Within r2SCAN, amorphous Ti55Ge37Al8 oxide (remark: a learned potential made the glass) is found to have a static relative permittivity of 14.984.

a-Si₀.₆₈B₀.₁₇Al₀.₀₉Ba₀.₀₆O₁.₂₉₄N₀.₃₄₄ was studied in r2SCAN (remark: a learned potential made the glass), where its static relative permittivity equals 5.547.

Within r2SCAN, amorphous 72.6SiO₂-21.7Al₂O₃-5.7Y₂O₃ (mol%) (remark: a learned potential made the glass) is found to have a static relative permittivity of 6.803.

amorphous 69.3ZrO₂-23.5La₂O₃-7.2Y₂O₃ (mol%) was studied in r2SCAN (remark: a learned potential made the glass), where its static relative permittivity equals 24.543.